Calculated properties

With r2SCAN+SOC, we obtain for the (010) surface of CuInGa₃ [P2₁/m] (7.8 Å thick layer) a WF of 4.3 eV.

Calculations on the (110) surface of Zn₃S₂Se [Cmc2₁] (11.3 Å thick layer) with vdW-DF2 yield an E_vac − E_VBM of 6.3 eV.

Calculations on a two-dimensional crystal of SnTeS₄ [Pmn2₁] (1 ML) with TASK yield an E_vac − E_VBM of 6.1 eV.

With PET-OMat-S+D3(BJ) (machine-learned potential), we obtain for CdZn₄SeTe₄ [R3m] a mean atomic volume of 28 A^3/atom.